Formula; Theory; Remark; Activation barrier from the separately adsorbed reactants [eV]
elementary step *RuCl₂(CO)₃ + *AlH₂ → *RuCl(CO)₃ + *AlH₂Cl on the Ru(0001) surface; r2SCAN+rVV10//rev-vdW-DF2; "the same calculation in rev-vdW-DF2 missed its lab check; the barrier may be too low, as DFT didn't follow the whole path"; 0.27
reaction Mo(N(CH3)2)4* + O* → Mo(CH3NCH2)(N(CH3)2)3* + OH* on Mo(111); r2SCAN+rVV10//rev-vdW-DF2; the same calculation in rev-vdW-DF2 missed its lab check; 0.69
the reaction (Cp)* + O* → cyclo[CCHCHCHCH]* + OH* on Rh(111); optB88-vdW//rev-vdW-DF2; the same calculation in rev-vdW-DF2 missed its lab check; 1.76